Task: estimate the r2SCAN on HSE06 geometries result for a C-on-O substitution paired with a Lu-on-Hf substitution (C_O–Lu_Hf) in baddeleyite-type HfO2 (charge 0, spin 1/2, on the O site with 3 Hf at a mean 2.08 Å, about C1 symmetry, nucleus: Hf with 7 O at 2.05 to 2.22 Å, 3.07 Å from the atom with the most spin) (remark: the isotropic part lacks core polarization).
Answer: Hf-177 isotropic HFCC 10.7 MHz and ¹⁷⁷Hf anisotropic hyperfine parameter b (A∥ = a + 2b) 0.83 MHz